First-principles data

1. CoNi$_{3}$Ag$_{2}$Sb$_{8}$ (space group Cm, No. 8): DFT (r2SCAN) (remark: doubtful: it includes the strain energy of another functional's geometry) Co$_{2}$AgSb$_{4}$–Ni$_{2}$AgSb$_{4}$ mixing energy (R$\bar{3}$m endmembers as reference) 10.94 meV per atom
2. Co3NiAg2Sb8 (space group Cm): hybrid DFT (HSE06) (remark: doubtful: the reference from which the result counts may be unsound) Co$_{2}$AgSb$_{4}$–Ni$_{2}$AgSb$_{4}$ mixing energy (R$\bar{3}$m endmembers as reference) 23.73 meV per atom